Computed values

Formula & Space group & Method & Volume [Å³/atom] \\
\hline
BiSnSbO6 & P-31c, no. 163 & r²SCAN & 14 \\